HgIn2Te3I2 [C2], light: sun, lifetime: 1, gap: HSE06, bands: semilocal
functional: AMSET (on r²SCAN's bands)
electron mobility μn in the solar cell: 93.8 cm²/Vs
hole mobility μp in the solar cell: 17.2 cm²/Vs